DFT results

GGA-PBEsol run on Cs2MgZnSTe2 (space group Cm, monoclinic) finished: isotropic aggregate VS = 1.599 km s⁻¹, Debye temperature (elastic) = 163.3 K
GGA-PBEsol run on Cu2NiZrO4 (space group P2/m, monoclinic) finished: isotropic aggregate VS = 2.591 km s⁻¹, Debye temperature (elastic) = 380.1 K
MACE-MPA-0 (machine-learned potential) run on TaNb2Co6Ga3 (space group Immm, orthorhombic) finished: isotropic aggregate VS = 2.384 km s⁻¹, Debye temperature (elastic) = 340.4 K
PET-MAD-S 1.6 (machine-learned potential) run on Ba4Pt4Zn3Cd (space group Imm2, orthorhombic) finished: isotropic aggregate VS = 1.483 km s⁻¹, Debye temperature (elastic) = 166.3 K
GGA-PBEsol run on IrPtCuAl (space group Pmmm, orthorhombic) finished: isotropic aggregate VS = 2.275 km s⁻¹, Debye temperature (elastic) = 321.6 K
SevenNet-0 (machine-learned potential) run on Na3TaSe3S (space group Cm, monoclinic) finished: isotropic aggregate VS = 1.238 km s⁻¹, Debye temperature (elastic) = 131.3 K
r2SCAN meta-GGA run on MnPd5 (space group P-62m) (remark: not the ground state) finished: isotropic aggregate VS = 2.187 km s⁻¹, Debye temperature (elastic) = 297.5 K
GGA-PBEsol run on SrCa3Ru4P4 (space group I4mm, tetragonal) finished: isotropic aggregate VS = 2.817 km s⁻¹, Debye temperature (elastic) = 334.7 K
r2SCAN meta-GGA run on Ru3Pt (space group Pm-3m, cubic) finished: isotropic aggregate VS = 3.684 km s⁻¹, Debye temperature (elastic) = 505.2 K
SevenNet-0 (machine-learned potential) run on YTl2BiSe2S2 (space group P2/m, monoclinic) finished: isotropic aggregate VS = 1.512 km s⁻¹, Debye temperature (elastic) = 164.6 K
GGA-PBEsol run on RbHgBiBr3Cl3 (space group P1, triclinic) finished: isotropic aggregate VS = 0.916 km s⁻¹, Debye temperature (elastic) = 92.76 K
SevenNet-l3i5 (machine-learned potential) run on TaNb7Mo4 (space group I4/mmm, tetragonal) finished: isotropic aggregate VS = 1.468 km s⁻¹, Debye temperature (elastic) = 192.0 K
HISS run on Ga5SbAs4 (space group I-4) finished: isotropic aggregate VS = 3.025 km s⁻¹, Debye temperature (elastic) = 348.0 K
PET-OMat-S (machine-learned potential) run on K4Rb2Au4BrCl (space group I-4m2) finished: isotropic aggregate VS = 1.190 km s⁻¹, Debye temperature (elastic) = 122.6 K
HSE06 hybrid DFT run on Ti3TaNb2W3Al3 (space group Imm2) finished: isotropic aggregate VS = 2.824 km s⁻¹, Debye temperature (elastic) = 371.5 K
r2SCAN meta-GGA run on Mn3FeAl4 (space group P4/mmm) (remark: doubtful: it relaxed to a cell whose proportions differ from the given one's by over 8%) finished: isotropic aggregate VS = 3.470 km s⁻¹, Debye temperature (elastic) = 487.2 K
HSE06 hybrid DFT run on ZrRhPdAg (space group Pmmm) finished: isotropic aggregate VS = 2.747 km s⁻¹, Debye temperature (elastic) = 361.3 K
PET-OMat-S+D3(BJ) (machine-learned potential) run on Rb4Sn3GeSb2Bi2 (space group Cm, monoclinic) finished: isotropic aggregate VS = 1.479 km s⁻¹, Debye temperature (elastic) = 146.0 K
GGA-PBEsol run on Al5P4Sb (space group I-4, tetragonal) finished: isotropic aggregate VS = 3.798 km s⁻¹, Debye temperature (elastic) = 449.7 K
GGA-PBEsol run on Ba3SrAg4Te6 (space group Cm, monoclinic) finished: isotropic aggregate VS = 1.679 km s⁻¹, Debye temperature (elastic) = 177.2 K
GGA-PBEsol run on CdMg3S3Se (space group Pmm2) finished: isotropic aggregate VS = 2.336 km s⁻¹, Debye temperature (elastic) = 271.7 K
GGA-PBEsol run on In5P3As2 (space group Imm2) finished: isotropic aggregate VS = 2.419 km s⁻¹, Debye temperature (elastic) = 269.6 K
GGA-PBEsol run on Cs2KInBr3Cl (space group Pm, monoclinic) finished: isotropic aggregate VS = 1.306 km s⁻¹, Debye temperature (elastic) = 128.2 K
SevenNet-0 (machine-learned potential) run on Y6Zn4AlGa (space group C2/m, monoclinic) finished: isotropic aggregate VS = 1.930 km s⁻¹, Debye temperature (elastic) = 227.0 K